DFT results

## Aurivillius-phase SrBi2Ta2O9 [Cmc21], interstitial Mg
r²SCAN results
d_min(Mg–O), q = +2: 1.90 Å
d_min(Mg–O), q = 0: 1.90 Å